α-cristobalite SiO2(101) with 4.9 single silanols per nm², reaction O-H* + SiMe(NMe2)3 → O-SiMe(NMe2)2* + HNMe2 (first ligand exchange), 1.63 nm² cell by r²SCAN+rVV10 (remark: this method missed its lab check on barriers) => activation energy from the adsorbed state 0.61 eV, E(TS) − E(separated reactants) -0.46 eV, reverse activation barrier E_a,r with respect to the adsorbed products 0.99 eV, largest energy rise from any state to any later state along the reaction coordinate, including product desorption 0.61 eV
Ge(001)-(2×1), bare except at the reaction site, reaction GaCH3* → Ga* + CH3* (decomposition of an adsorbed fragment; the group's CH3 moves to a surface Ge atom that is three or more bonds from its site) bridging neighbouring atoms of two dimers in one row (Ge and Ge), 2.56 nm² cell by HSE06-D3(BJ)//r²SCAN+rVV10 (remark: r2SCAN+rVV10 missed its lab check on barriers) => E_a 0.79 eV, E_a,rev 1.06 eV